Calculated properties

Ga4PN3 (P3m1, trigonal)
functional: PET-OMAD-S (machine-learned potential)
remark: doubtful: the cell and its end members may not have kept one structure
GaN–GaP mixing energy (P63mc endmembers as reference): 173.0 meV/atom